1. NaSe in P63/mmc, (11-20) surface, 11.6 Å film: r²SCAN+SOC (remark: doubtful: it includes the strain energy of another functional's geometry) surface energy per unit area 0.39 J/m²
2. monoclinic Ru-Rh-Co-Al compound RuRh2Co2Al5(010) surface in Cm, t_film = 4.1 Å: r2SCAN meta-GGA surface energy per unit area 2.27 J/m²
3. tetragonal Zn3Be2SSe4(100) surface in I-4m2, t_film = 3.8 Å: r2SCAN meta-GGA surface energy per unit area 0.34 J/m²
4. Al3B2As5 in R3m, (11-20) surface, 5.6 Å film: rev-vdW-DF2 (remark: doubtful: it includes the strain energy of another functional's geometry) surface energy per unit area 0.74 J/m²
5. cubic Ta-Pt-Cu-Zn compound TaPtCuZn(110) surface in F-43m, t_film = 8.7 Å: AM05 (remark: doubtful: it includes the strain energy of another functional's geometry) surface energy per unit area 2.38 J/m²
6. monoclinic Ni-In compound Ni7In3(010) surface in C2/m, t_film = 3.8 Å: HSE06 hybrid DFT (remark: doubtful: it includes the strain energy of another functional's geometry) surface energy per unit area 1.54 J/m²
7. orthorhombic Mg2C3 (magnesium carbide) in Pnnm, (100)-oriented surface, t_film = 7.9 Å: DFT-LDA (remark: doubtful: it includes the strain energy of another functional's geometry) surface energy per unit area 1.58 J/m²
8. orthorhombic Au-Ag-Al compound AuAg4Al(010) surface in Cmmm, t_film = 12.5 Å: DFT-LDA (remark: doubtful: it includes the strain energy of another functional's geometry) surface energy per unit area 1.31 J/m²